compound	system	theory	remark	result
clean (100) facet of the cubic polymorph of TaN (distorted structure)	F atom (bonded to Mo; 3.4 Å above the adsorbate-free surface's top heavy atom) of intact adsorbed MoF6, at a coverage of 0.65/nm²	r2SCAN+rVV10	the thin slab distorts; the surface is metastable, as it has a lower form; at best metastable, as a reacted form is lower	F-Mo bond distance 1.91 Å
clean α-Al<sub>2</sub>O<sub>3</sub>(0001) surface	F atom (in F4Mo; bonded to Mo, and to Al of the surface) of reacted MoF6 (split into F4Mo (on Al and O) and 2 × F (on Al)), at a coverage of 0.73/nm²	r2SCAN+rVV10	other products may be lower	F-Mo bond distance 2.18 Å; distance from adsorbate F to the bonded surface Al atom 1.73 Å; height h above the top non-H atom of the adsorbate-free slab 1.9 Å
pristine TiN(100)	F atom (bonded to Mo, and to Ti of the surface; one of 4 alike) of intact adsorbed MoF6, at a coverage of 0.86/nm²	r2SCAN+rVV10	-	F-Mo bond distance 2.06 Å; distance from adsorbate F to the bonded surface Ti atom 2.01 Å; height h above the top non-H atom of the adsorbate-free slab 2.0 Å
bare Co(0001) surface	F atom (in F5Mo; bonded to Mo) of the adsorbed product of the step MoF6 → MoF5* + F*, at a coverage of 1.19/nm²	r2SCAN+rVV10	the product may have lower forms	F-Mo bond distance 1.86 Å; height h above the top non-H atom of the adsorbate-free slab 3.9 Å
bare W(110) surface	F atom (bonded to Mo, and to W of the surface; one of 2 alike) of intact adsorbed MoF6, at a coverage of 0.88/nm²	r2SCAN+rVV10	partly dissociated, with a bond stretched by over 18%; at best metastable, as a reacted form is lower	F-Mo bond distance 2.14 Å; distance from adsorbate F to the bonded surface W atom 2.01 Å; height h above the top non-H atom of the adsorbate-free slab 2.1 Å
non-crystalline HfO<sub>2</sub> carrying 6.7 OH per nm² of surface	F atom (bonded to Mo; one of 5 alike) of intact adsorbed MoF6, at a coverage of 0.84/nm²	r2SCAN+rVV10	one small patch, and a learned potential made the glass; partly dissociated, with a bond stretched by over 18%; a bond of the surface opens	F-Mo bond distance 1.89 Å; height h above the top non-H atom of the adsorbate-free slab 1.6 Å